Calculated properties

Q: What does MACE-MPA-0 (machine-learned potential) give for intermetallic ZrTa7Co2Ni2 (Cmm2)?
A: The speed of sound (shear waves, polycrystal) is 2.113 km/s and the Θ_D (elastic) is 281.6 K.

Task: estimate the PBEsol result for BeCd3Te2Se2 (Cmm2).
Answer: speed of sound (shear waves, polycrystal) 1.828 km/s and Θ_D (elastic) 201.7 K

Task: estimate the r2SCAN result for cobalt zirconium niobium germanide (Co4ZrNbGe4) (Cmmm).
Answer: speed of sound (shear waves, polycrystal) 3.231 km/s and Θ_D (elastic) 445.3 K

Q: What does SevenNet-l3i5+D3(BJ) (machine-learned potential) give for Y4N2Br5Cl (Cm)?
A: The speed of sound (shear waves, polycrystal) is 1.844 km/s and the Θ_D (elastic) is 209.5 K.

Q: What does r2SCAN give for intermetallic ZrTi3PdAu (I4/mmm)?
A: The speed of sound (shear waves, polycrystal) is 2.077 km/s and the Θ_D (elastic) is 268.5 K.

Task: estimate the r2SCAN result for intermetallic V6Pd3Ni2Ag (C2/m).
Answer: speed of sound (shear waves, polycrystal) 3.103 km/s and Θ_D (elastic) 436.4 K

Q: What does HSE06 give for GaBSi4P2 (I-4)?
A: The speed of sound (shear waves, polycrystal) is 5.128 km/s and the Θ_D (elastic) is 650.0 K.

Task: estimate the PBEsol result for Tl5Cl3Br2 (C2/m).
Answer: speed of sound (shear waves, polycrystal) 0.983 km/s and Θ_D (elastic) 102.5 K

Q: What does PET-MAD-S 1.6+D3(BJ) (machine-learned potential) give for MgAg2SiTe2S2 (C2)?
A: The speed of sound (shear waves, polycrystal) is 1.749 km/s and the Θ_D (elastic) is 199.7 K.

Q: What does MACE-MPA-0 (machine-learned potential) give for intermetallic Co4CuPt3Ni6 (P1)?
A: The speed of sound (shear waves, polycrystal) is 2.786 km/s and the Θ_D (elastic) is 402.5 K.

Q: What does vdW-DF-cx give for Ti6TlSnC2 (Fm-3m)?
A: The speed of sound (shear waves, polycrystal) is 3.342 km/s and the Θ_D (elastic) is 449.3 K.

Q: What does MACE-MPA-0 (machine-learned potential) give for Sn4Se3S2 (Cm)?
A: The speed of sound (shear waves, polycrystal) is 1.712 km/s and the Θ_D (elastic) is 190.9 K.